[r2SCAN+rVV10] wurtzite GaN with Sc on 45.8% of the cation sites, stress-free, one quasi-random Ga26Sc22N48 cell: lattice constant a = 3.353 Å, lattice constant c = 5.161 Å